{"formula": "initially clean m-HfO₂(001) after O → 2 Cl exchange at 2.8 O/nm² (rearranged structure)", "case": "removal of one surface atom as HfCl4(g), 1.05 nm² cell", "xc": "r²SCAN+rVV10", "remark": "not checked against measurements; a rebuilt layer, which a real surface needn't reach; an upper bound", "lowest removal energy found among the sites, with any ligands supplied by the surface [eV]": 5.00}
{"formula": "initially bare Si(111), with adatoms and rest atoms (2×2), after adsorbing 7.8 H per nm²", "case": "removal of one surface atom as SiH2(g), 1.53 nm² cell", "xc": "HSE06//r²SCAN+rVV10", "remark": "not checked against measurements; a rebuilt layer, which a real surface needn't reach; an upper bound", "lowest removal energy found among the sites, with any ligands supplied by the surface [eV]": 4.66}
{"formula": "initially bare Si0.5Ge0.5(100), with buckled dimers (p(2×2)), after adsorbing 9.8 F per nm²", "case": "removal of one surface atom as SiF4(g), 1.23 nm² cell", "xc": "rev-vdW-DF2//r²SCAN+rVV10", "remark": "not checked against measurements; a rebuilt layer, which a real surface needn't reach; an upper bound; one random arrangement of the alloy", "lowest removal energy found among the sites, with any ligands supplied by the surface [eV]": 1.22}
{"formula": "initially bare Ru(0001), after adsorbing 5.3 H per nm²", "case": "removal of one surface atom as Ru(g), 0.76 nm² cell", "xc": "RPBE//r²SCAN+rVV10", "remark": "not checked against measurements; an upper bound", "lowest removal energy found among the sites, with any ligands supplied by the surface [eV]": 7.20}
{"formula": "Cl-covered RuAl(110) at a coverage of 12.0 Cl atoms/nm², starting from the clean surface", "case": "removal of one surface atom as Ru(g), 1.00 nm² cell", "xc": "RPBE//r²SCAN+rVV10", "remark": "not checked against measurements; a rebuilt layer, which a real surface needn't reach; an upper bound; r2SCAN+rVV10's magnetism here may be an artefact", "lowest removal energy found among the sites, with any ligands supplied by the surface [eV]": 5.46}
{"formula": "originally adsorbate-free amorphous InGaZnO₄ following an uptake of 6.0 HBr per nm²", "case": "removal of one surface atom as InBr3(g), 1.16 nm² cell", "xc": "RPBE//r²SCAN+rVV10", "remark": "not checked against measurements; a rebuilt layer, which a real surface needn't reach; an upper bound; one patch of a glass that a learned potential made", "lowest removal energy found among the sites, with any ligands supplied by the surface [eV]": 0.99}
{"formula": "rearranged form of bare C54-TiSi2(001), after adsorbing 7.7 H per nm²", "case": "removal of one surface atom as SiH4(g), 1.57 nm² cell", "xc": "r²SCAN+rVV10", "remark": "not checked against measurements; a rebuilt layer, which a real surface needn't reach; an upper bound", "lowest removal energy found among the sites, with any ligands supplied by the surface [eV]": 1.88}
{"formula": "α-cristobalite SiO₂(101) with an initial single-silanol density of 4.9 nm⁻², following HF adsorption at 4.9 nm⁻²", "case": "removal of one surface atom as SiF4(g), 1.63 nm² cell", "xc": "r²SCAN+rVV10", "remark": "not checked against measurements; an upper bound", "lowest removal energy found among the sites, with any ligands supplied by the surface [eV]": 5.04}
{"formula": "initially bare InP(110), after adsorbing 12.2 Cl per nm²", "case": "removal of one surface atom as InCl3(g), 1.47 nm² cell", "xc": "RPBE//r²SCAN+rVV10", "remark": "not checked against measurements; a rebuilt layer, which a real surface needn't reach; an upper bound", "lowest removal energy found among the sites, with any ligands supplied by the surface [eV]": -0.60}
{"formula": "Ge(111) with one H on every top Ge atom after H→I exchange of 0.8 per nm²", "case": "removal of one surface atom as GeI(g), 1.25 nm² cell", "xc": "HSE06//r²SCAN+rVV10", "remark": "not checked against measurements; an upper bound", "lowest removal energy found among the sites, with any ligands supplied by the surface [eV]": 4.85}
{"formula": "1L-MoS₂ after S → 2 O exchange at 2.9 S sites per nm²", "case": "removal of one surface atom as SO(g), 1.40 nm² cell", "xc": "RPBE//r²SCAN+rVV10", "remark": "not checked against measurements; a rebuilt layer, which a real surface needn't reach; an upper bound; its electronic state is in doubt; this coverage is unstable against its neighbours, or a lower structure was missed", "lowest removal energy found among the sites, with any ligands supplied by the surface [eV]": 0.32}
{"formula": "S/Al(110) with 1.1 S atoms nm⁻² adsorbed on the originally clean surface", "case": "removal of one surface atom as Al(g), 0.90 nm² cell", "xc": "rev-vdW-DF2//r²SCAN+rVV10", "remark": "not checked against measurements; an upper bound", "lowest removal energy found among the sites, with any ligands supplied by the surface [eV]": 3.55}
{"formula": "initially bare wurtzite ZnO(101̄0) slab with 6.0 adsorbed HBr per nm²", "case": "removal of one surface atom as H2O(g), 1.34 nm² cell", "xc": "rev-vdW-DF2//r²SCAN+rVV10", "remark": "not checked against measurements; a rebuilt layer, which a real surface needn't reach; an upper bound", "lowest removal energy found among the sites, with any ligands supplied by the surface [eV]": 1.15}
{"formula": "(0001) surface of AlN, three quarters of its topmost aluminum atoms capped by NH₂ and the remainder by NH₃, after exchanging 3.0 NH₂ per square nanometer for fluorine", "case": "removal of one surface atom as AlF3(g), 1.00 nm² cell", "xc": "r²SCAN+rVV10", "remark": "not checked against measurements; an upper bound; the polar slab has an unscreened field", "lowest removal energy found among the sites, with any ligands supplied by the surface [eV]": 8.96}
{"formula": "initially bare Cu(111), after adsorbing 9.1 H per nm²", "case": "removal of one surface atom as Cu(g), 0.66 nm² cell", "xc": "RPBE//r²SCAN+rVV10", "remark": "not checked against measurements; an upper bound", "lowest removal energy found among the sites, with any ligands supplied by the surface [eV]": 3.81}
{"formula": "clean Ir(100) surface", "case": "removal of one surface atom as Ir(g), 1.18 nm² cell", "xc": "RPBE//r²SCAN+rVV10", "remark": "not checked against measurements; an upper bound", "lowest removal energy found among the sites, with any ligands supplied by the surface [eV]": 7.08}